{"compound": "gas-phase dissociative ionization e⁻ + Pt(CO)2(SMe2) → Pt(CO)(SMe2) + CO⁺ + 2 e⁻", "method": "B2GP-PLYP-D3(BJ)//ωB97X-D3(BJ)", "remark": "not checked against measurements", "thermochemical threshold energy at 0 K [eV]": 14.94}
{"compound": "aqueous SiH2(GeH3)-GeH3 + HF2⁻ reaction (Si–Ge cleavage, SiGe cluster model)", "system": "3 added explicit waters, c(etchant) = 1 mol/L, associative path instead of the lowest path located", "method": "r2SCAN-D4/SMD//B3LYP-D4", "remark": "this method missed its lab check; rough, as a constrained structure stands in for a saddle; ωB97M-V's barriers for Ge and SiGe are far above those from measured etch rates", "Gibbs energy barrier at 25 °C (largest rise from the reactants or any minimum reached first) [kJ/mol]": 81.2}
{"compound": "InMe2(OiPr) adsorbed on α-cristobalite SiO2(101) with 4.9 single silanols per nm²", "system": "coverage 0.61 per nm², intact", "method": "r2SCAN+rVV10", "remark": "at best metastable, as a reacted form is lower in r2SCAN+rVV10", "shortest bond from adsorbate In to surface O [Å]": 2.37, "shortest hydrogen bond (O-H···O, from the surface's H to the acceptor) [Å]": 1.55, "largest change in In-O bond length on adsorption [Å]": 0.140, "largest change in C-O bond length on adsorption [Å]": 0.030}
{"compound": "amorphous 5:1:6 indium-gallium-zinc oxide", "system": "In atom (bonded to 5 O; 2.82 Å from the defect) at interstitial H (charge +1; as a hydroxyl; nearest metals In at 2.6 Å, In at 2.6 Å, In at 2.7 Å, In at 2.8 Å and Zn at 3.5 Å)", "method": "r²SCAN", "remark": "such values missed their lab check, which had only other elements; a learned potential made the glass; includes a lasting rearrangement of the glass", "quadrupole coupling C_Q of ¹¹⁵In [MHz]": 196, "field-gradient asymmetry η": 0.40}